Calculated properties

formula & symmetry & method & remark & magnetic moment per atom [μ_B/atom] \\
\hline
Ba2PbSn2S5 & P-1 & r²SCAN+rVV10 & - & 0.0 \\
Ag$_3$Cs$_2$KP$_2$ & R$\bar{3}$m & r²SCAN+rVV10 & - & 0.0 \\
LaIrC & P213 & PBE & - & 0.0 \\
Mn$_2$O$_4$Zn & I4$_1$/a & PBE & - & 0.0 \\
Ni$_3$Th$_7$ & P6$_3$mc & PBE & - & 0.0 \\
EuB2O3F2 & P21 & r2SCAN & the magnetic order is undecided & 0.9 \\
CrTeO3 & Pnma & r²SCAN+U & - & 0.0 \\
BI$_3$Li$_4$O$_2$ & P1 & PBE & - & 0.0 \\